Simulation summary

Within RPBE ΔSCF on r2SCAN+rVV10 geometries, a C atom (bonded to 2 H, O and C; C-O 1.44 Å, C-C 1.51 Å; one of 2 alike) of intact adsorbed Si(OEt)4 on Mo(110), with half a layer of O in threefold hollows (2×1) (coverage 0.89 per nm²) (remark: not checked against measurements; at best metastable, as a reacted form is lower; the hole is probably overscreened in this small cell) is found to have a core-level C 1s binding-energy shift (relative to C bonded to 2 H, O and C in gaseous Si(OEt)4, after adding the adsorbate-free surface's work function) of -0.09 eV.
A Ga atom (bonded to 4 O; 3.75 Å from the defect) at interstitial H (charge +1; as a hydroxyl; nearest metals Ga at 2.4 Å, Ga at 2.5 Å, In at 2.6 Å, Ga at 2.9 Å and In at 3.3 Å) in a-In-Ga-O (cation ratio In:Ga = 1:2) was studied in LAK on r2SCAN geometries (remark: such values missed their lab check; a learned potential made the glass; includes a lasting rearrangement of the glass), where its ⁷¹Ga quadrupole coupling constant (C_Q) equals -28.7 MHz.